Calculated properties

At the HSE06-D3(BJ)//r²SCAN+rVV10 level, the reaction GeH4(g) → GeH3* + H* (dissociative adsorption) at the two atoms of one dimer (bare Si and bare Si) on clean Si(001)-2x1 with its in-plane lattice constant changed by −3.0% (2.22 nm² surface cell) (remark: not checked against measurements) shows an adsorption energy before reaction, E(adsorbed) − E(separated) of -0.57 eV and a reaction energy with the separated reactants as the zero of energy, to the product of -2.42 eV. At the HSE06-D3(BJ)//r²SCAN+rVV10 with a ωB97M-V cluster correction level, the etch step (*O)2SiF2 + H2(g) → (*O)SiHF2 + *OH (H2 breaking the Si-O back bond; once the site has reacted with 1 HF) on amorphous SiO2 with 4.1 OH per nm² (at the Si that starts bonded to F at 1.57, F at 1.58, O at 1.60 and O at 1.61 Å, whose 1.61 Å bond breaks, 1.45 nm² cell) (remark: not checked against measurements; one patch of a glass that a learned potential made; one site of one small amorphous model; the surface is metastable, as it has a lower form) shows an E_ads = E(surface + reactant) − E(surface) − E(reactant) of -0.05 eV and a product energy minus the sum of the isolated reactant energies of 0.74 eV.